Simulation summary

## Nb3AgBa2O10 in I-4m2, no. 119
r²SCAN results
magnetization M: 0.00 μ_B/atom

## Ti4N5 in I4/m, no. 87
GGA-PBEsol results
magnetization M: 0.00 μ_B/atom